The reaction Zr(CF3COO)3* + F* → Zr vacancy + ZrF(CF3COO)3(g) at a top Zr atom (originally bonded to 6 F; already out on the surface, 6.4 Å from its lattice site) on fluorine-terminated m-ZrO2(-111) with a F surface density of 18.0 nm⁻² (1.33 nm² supercell with the surface rebuilt) was studied in ωB97M-V//r2SCAN+rVV10 (remark: not checked against measurements; includes a rearrangement of the surface; the surface has many rebuilt forms, and lower ones may exist; the surface is metastable, as it has a lower form), where its energy cost of releasing the etch product from the surface into the gas phase equals 4.21 eV.
Within RPBE//r2SCAN+rVV10, the reaction Hf(dmae)* + 3 F* → Hf vacancy + HfF3(dmae)(g) (dmae = 2-dimethylaminoethoxide) at a top Hf atom (originally bonded to 6 F) on HfF4(100) slab (surface unit cell of 1.52 nm²) (remark: not checked against measurements) is found to have an energy cost of releasing the etch product from the surface into the gas phase of 0.94 eV.
Within r2SCAN+rVV10, the reaction Zr(tfac)4* → Zr vacancy + Zr(tfac)4(g) (tfac = trifluoroacetylacetonate) at a top Zr atom (originally bonded to 6 F) on β-ZrF4 (100) surface (surface unit cell of 1.54 nm²) (remark: not checked against measurements; a state may be metastable; crowded by its periodic images) is found to have an energy cost of releasing the etch product from the surface into the gas phase of 3.22 eV.
Within ωB97M-V//r2SCAN+rVV10, the reaction Ga(HCOO)3* → Ga vacancy + Ga(HCOO)3(g) at a top Ga atom (originally bonded to 6 F) on GaF3(01-12) (6-fold coordinated site) (surface unit cell of 2.01 nm²) (remark: not checked against measurements; a state may be metastable) is found to have an energy cost of releasing the etch product from the surface into the gas phase of 5.35 eV.
The reaction Al(OiPr)3* + 3 H* (on O) → Al vacancy holding 3 H + Al(OiPr)3(g) at a top Al atom (originally bonded to 3 O) on clean α-Al2O3(0001) (surface unit cell of 1.37 nm²) was studied in RPBE//r2SCAN+rVV10 (remark: not checked against measurements), where its energy cost of releasing the etch product from the surface into the gas phase equals 4.70 eV.
Within rev-vdW-DF2//r2SCAN+rVV10, the reaction CoI2* → CoI2(g) at the added Co atom (originally bonded to 4 Cl) on CoCl2(10-14) with one added CoCl2 unit (1.49 nm² cell) (remark: not checked against measurements; its electronic state is in doubt) is found to have an energy cost of releasing the etch product from the surface into the gas phase of 1.58 eV.
Within ωB97M-V//r2SCAN+rVV10, the reaction Ni(py)2* + 2 F* → Ni vacancy + NiF2(py)2(g) (py = pyridine) at a top Ni atom (originally bonded to 5 F) on NiF2(110) slab (surface unit cell of 1.20 nm²) (remark: not checked against measurements; a state may be metastable; a structure isn't fully relaxed; another spin state is close in energy) is found to have an energy cost of releasing the etch product from the surface into the gas phase of 5.40 eV.
Within rev-vdW-DF2//r2SCAN+rVV10, the reaction Mn(NMe2)* + Cl* → Mn vacancy + MnCl(NMe2)(g) at a top Mn atom (originally bonded to 5 Cl) on MnCl2(10-14) (1.58 nm² cell) (remark: not checked against measurements) is found to have an energy cost of releasing the etch product from the surface into the gas phase of 2.56 eV.
Within rev-vdW-DF2//r2SCAN+rVV10, the reaction Sc(CH3COO)* + 2 F* → Sc vacancy + ScF2(CH3COO)(g) at a top Sc atom (originally bonded to 5 F) on (100) ScF3 at the fivefold site (surface unit cell of 1.62 nm²) (remark: not checked against measurements; includes a rearrangement of the surface; the vacancy's form may be peculiar to r2SCAN+rVV10) is found to have an energy cost of releasing the etch product from the surface into the gas phase of 5.33 eV.